According to DFT-r2SCAN, Ti5NaSe8 [C2/m] has a plasma frequency of 1.33 eV, a square root of the mean-square Fermi velocity of 2.23 ×10⁵ m/s, a ρ·λ of 68.2 ×10⁻¹⁶ Ω m², a ħω_p,min of 0.65 eV, a largest principal plasma frequency of 2.07 eV and a ρλ along the most favorable axis of 30.3 ×10⁻¹⁶ Ω m².

At the DFT-r2SCAN level, Ag7SbSe6 [R3] shows a plasma frequency of 0.80 eV, a square root of the mean-square Fermi velocity of 2.83 ×10⁵ m/s, a ρ·λ of 272 ×10⁻¹⁶ Ω m², a ħω_p,min of 0.77 eV, a largest principal plasma frequency of 0.82 eV and a ρλ along the most favorable axis of 229 ×10⁻¹⁶ Ω m².

At the DFT-r2SCAN level, Pt2Sc2Sr [I4/mmm] shows a plasma frequency of 2.98 eV, a square root of the mean-square Fermi velocity of 4.01 ×10⁵ m/s, a ρ·λ of 23.8 ×10⁻¹⁶ Ω m², a ħω_p,min of 2.91 eV, a largest principal plasma frequency of 3.01 eV and a ρλ along the most favorable axis of 22.5 ×10⁻¹⁶ Ω m².

At the DFT-r2SCAN level, Pt2LaSi2 [P4/nmm] shows a plasma frequency of 4.56 eV, a square root of the mean-square Fermi velocity of 5.34 ×10⁵ m/s, a ρ·λ of 13.5 ×10⁻¹⁶ Ω m², a ħω_p,min of 2.37 eV, a largest principal plasma frequency of 5.33 eV and a ρλ along the most favorable axis of 10.1 ×10⁻¹⁶ Ω m².